Pbam Pb3O4(100) on Fd-3m Si(111), fit 2
functional: r²SCAN+rVV10
work of separation (WoS): 3.10 J/m²
closest atomic contact across the interface: 1.62 Å
interface dipole Δ: 0.0793 eV

YFe4Si2 [Pnnm]
functional: DFT (r2SCAN)
volume per atom: 14.2 Å³/atom

HfSiO4 with a Nb3Be overlayer
functional: r²SCAN with HSE06 band edges
remark: a learned potential made the glass; doubtful
hole barrier height: 4.66 eV

CaFI/TiNBr van der Waals heterostructure
functional: r²SCAN+rVV10 with HSE06 band edges
remark: this method failed a lab check: barrier for holes
band offset VBM(TiNBr) − VBM(CaFI): 0.0647 eV